crystal, system, method, remark, result
In dangling bond (backed by two P and one O) with added OH near the interface of HfO2 on In-terminated InP(001), "1.0 Å into the InP from interface 2, the lower cation-terminated (001) face of InP against HfO2", DFT-HSE06, "one site in one model; the site was built around H, so may be tight; a lower structure may be missing; the passivant also bonds to other atoms; its depth differs with its charge; not checked against measurements", "E_pass with O2 and H2 molecules, EF at midgap of InP, negative means exothermic -1.99 eV; passivation reaction energy (negative if exothermic) from H2O, releasing 1/2 H2, Fermi level at mid-gap of InP 0.63 eV"
"Si dangling bond (backed by one Ge, one O and one Si) with added OH near the interface of HfO2/SiO2 on Si0.5Ge0.5(001) strained to Si", "0.4 Å into the Si0.5Ge0.5 from interface 4, the lower (001) face of Si0.5Ge0.5 against SiO2", DFT-r2SCAN, "one site in one model; the site was built around H, so may be tight; a lower structure may be missing; not checked against measurements", "E_pass with O2 and H2 molecules, EF at midgap of Si0.5Ge0.5, negative means exothermic -4.81 eV; passivation reaction energy (negative if exothermic) from H2O, releasing 1/2 H2, Fermi level at mid-gap of Si0.5Ge0.5 -2.32 eV"
O dangling bond (backed by one Si) with added OH near the interface of SiO2 on the polar faces of 4H-SiC, "3.3 Å into the amorphous SiO2 from interface 1, the Si face, (0001), of 4H-SiC against SiO2", DFT-r2SCAN, "one site in one model; the site was built around H, so may be tight; a lower structure may be missing; not checked against measurements", "passivation reaction energy (negative if exothermic) exchanging atoms with O2 molecules and H2 molecules (Fermi level at mid-gap of 4H-SiC) -1.01 eV; passivation reaction energy (negative if exothermic) from H2O, releasing 1/2 H2, Fermi level at mid-gap of 4H-SiC 1.48 eV"
Ge dangling bond (backed by three Ge) with added OH near the Al2O3/Ge(001) interface, "0.3 Å into the Ge from interface 1, the upper (001) face of Ge against Al2O3", HISS, "one site in one model; includes a wider rearrangement of the stack; the site was built around H, so may be tight; a lower structure may be missing; the passivant also bonds to other atoms; not checked against measurements", "passivation energy relative to molecular O2 and H2, EF at Ge mid-gap, negative when exothermic -2.30 eV; ΔE_pass (from H2O, 1/2 H2 released, EF at Ge midgap, negative if exothermic) 0.45 eV"